Calculations on O2 Sr1 (space group P4₂/mnm, tetragonal) with RPA@r2SCAN yield a total-energy difference E − E_C2/c of 87.17 meV per atom.